Calculated properties

r2SCAN+rVV10 gives V substituting for Fe in bcc Fe [Im-3m] (1 in 32) (remark: doubtful) an electronic DOS in a window of about ±0.4 eV centered on the Fermi energy of 0.706 states/eV per atom, a spin polarization near the Fermi level of -55.79 %, a cell spin magnetic moment of 78.01 μ_B and a maximum local spin moment of 2.781 μ_B.